In2Ga5As5Sb2 in Cm, neutral In vacancy (V_In) (next to 3 As and 1 Sb), 42-atom cell by r2SCAN meta-GGA → average outward movement of the atoms coordinating the defect site -0.351 angstrom, maximum host-atom displacement Δr_max 0.395 angstrom